compound, symmetry, functional, result
monoclinic As2 Cs2 S6 U1, C2/m, r2SCAN+rVV10, mean Bader effective charge Q_B of Cs 0.83 e; mean Bader effective charge Q_B of U 2.16 e; mean Bader effective charge Q_B of As 0.60 e; mean Bader effective charge Q_B of S -0.84 e
tetragonal Ge3 La2 Pt4 Sc1, P-4m2, DFT (r2SCAN), per-atom electron population of the occupied La(5d) states 2.1; centroid of the occupied La 5d PDOS (E_F = 0) -2.70 eV; per-atom electron population of the occupied La(4f) states 0.2; centroid of the occupied La 4f PDOS (E_F = 0) -2.19 eV; per-atom electron population of the occupied Sc(3d) states 1.8; centroid of the occupied Sc 3d PDOS (E_F = 0) -2.66 eV
hexagonal Ag1 Sn1 Tm1, P-62m, DFT (r2SCAN), stiffness coefficient c11 132 GPa; stiffness coefficient c12 47.2 GPa; stiffness coefficient c13 64.2 GPa; stiffness coefficient c33 134 GPa; stiffness coefficient c44 54.9 GPa
tetragonal Al4 Co1 Rh2, P4/mmm, DFT (r2SCAN), formation energy per atom -0.8 eV per atom
MgHgTe2, R3m, r2SCAN+rVV10, per-atom electron population of the occupied Hg(5d) states 10; VBM-referenced center of mass of the occupied Hg 5d partial DOS -6.69 eV; per-atom electron population of the occupied Te(5s) states 1.9; VBM-referenced center of mass of the occupied Te 5s partial DOS -10.89 eV; per-atom electron population of the occupied Te(5p) states 5.1; VBM-referenced center of mass of the occupied Te 5p partial DOS -2.06 eV
hexagonal Sb3 Sc2 Zr3, P6_3/mcm, DFT (r2SCAN), Sc 3d partial density of states at the Fermi level per eV per Sc atom 0.61; Zr 4d partial density of states at the Fermi level per eV per Zr atom 1.47; Sb 5s partial density of states at the Fermi level per eV per Sb atom 0.017; Sb 5p partial density of states at the Fermi level per eV per Sb atom 0.094
monoclinic Ba1 Bi2 O4, C2/m, r2SCAN+rVV10, compression modulus 29 GPa
cubic Cu1 Mg1 Pd1 Pt1, F-43m, DFT (r2SCAN), Drude plasma energy ħΩ_p 5.83 eV; rms band velocity at the Fermi level 9.92 ×10⁵ m/s; ρλ 14.5 ×10⁻¹⁶ Ω m²